According to r2SCAN on HSE06 geometries, substitutional Fe on the Ga site paired with substitutional Cl on the O site in beta-gallium oxide (q = +1, S = 5/2, O site (3 Ga neighbors, d_avg = 1.91 Å) and Ga site (6 O neighbors, d_avg = 2.00 Å), point group ~C1) has a net spin on all the Cl atoms of 0.07 electrons, a net spin on all the Fe atoms of 4.16 electrons, a net spin on all the Ga atoms of 0.04 electrons and a net spin on all the O atoms of 0.73 electrons. According to PBEsol on HSE06 geometries, Cl on O's site next to a vacancy of O in monoclinic ZrO2 in P21/c (charge 0, spin 1/2, on the O site with 3 Zr at a mean 2.09 Å and the O site with 3 Zr at a mean 2.09 Å, about C1 symmetry) has a net spin on all the Cl atoms of 0.03 electrons, a net spin on all the O atoms of 0.27 electrons and a net spin on all the Zr atoms of 0.69 electrons.